| crystal | system | theory | remark | core-level C 1s binding-energy shift (relative to C bonded to 2 H, C and S in gaseous EtSH, after adding the adsorbate-free surface's work function) [eV] |
|---|---|---|---|---|
| bare Ta(110) slab | C atom (bonded to 2 H, C and S) of intact adsorbed EtSH, areal coverage of 0.81 per square nanometer | RPBE ΔSCF on r2SCAN+rVV10 geometries | not checked against measurements; at best metastable, as a reacted form is lower | -1.91 |